Calculated properties

Task: estimate the PET-OMat-S (machine-learned potential) result for Bi$_2$Ag$_3$PS$_6$ (space group P$\bar{3}$m1).
Answer: frequency of the lowest Γ-point optical mode (negative values denote imaginary frequencies) -246.8 cm-1